* glassy O-Al-Hf (25 at.% Al and 12.5 at.% Hf, balance O), S_O defect, arithmetic mean over sites: HSE06 (remark: this method failed its lab check; a learned potential made the glass; only 2 of 6 sites gave a value) effective correlation energy U for charge state 0 4.43 eV
* glassy C-Si-N (28 at.% Si and 18 at.% N, balance C, 2.683 g/cc): r²SCAN+rVV10 (remark: a learned potential made the glass; the alloy has partly unmixed; this method failed its lab check; its conductivities tend to be low) Allen-Feldman thermal conductivity at 300 K 1.32 W/m·K, thermal diffusivity D at T = 300 K 0.670 mm²/s
* amorphous Sb5Se95: r²SCAN with HSE06's shift (remark: a learned potential made the glass) n(1550 nm) 2.723
* amorphous Si59Mg27B14 oxynitride with 54% N: r²SCAN+rVV10 (remark: a learned potential made the glass) average Born dynamical charge of boron 2.00 e, average Born dynamical charge of magnesium 2.08 e, average Born dynamical charge of nitrogen -2.21 e, average Born dynamical charge of oxygen -1.89 e, average Born dynamical charge of silicon 3.14 e